Simulation summary

| Formula | Space group | Method | Enthalpy of formation [eV/atom] |
|---|---|---|---|
| LaCuBi2 | P4/nmm | r2SCAN meta-GGA | -0.64 |
| MoCs2O2Cl4 | Imm2 | GGA-PBE | -1.75 |
| RbSn2IrS6 | C2/m | GGA-PBE | -0.68 |
| TaZnO3F | P2_1 | r2SCAN+rVV10 | -2.76 |